Simulation summary

Compound  Space group  Case  Theory  Result
SnSe2  -  Ga substituting for Sn in a sheet, 1 in 12  PET-OMat-S (machine-learned potential)  substitution energy 0.4 eV
MoSeTe  Pmn2₁  nanosheet, 1 layer  r²SCAN  work function 4.4 eV
WGeSi  I4mm  -  r²SCAN  lattice constant a 3.268 Å; lattice constant c 7.993 Å; density 11.07 g/cm³; mean distance to the nearest neighbour 2.620 Å; shortest distance between two atoms 2.612 Å
titanium cobalt germanide TiCoGe  P31m  -  GGA-PBE  density of states within about 0.4 eV of the Fermi level 0.764 states/eV per atom; spin polarisation near the Fermi level 4.83 %; largest spin moment on one atom 0.222 μB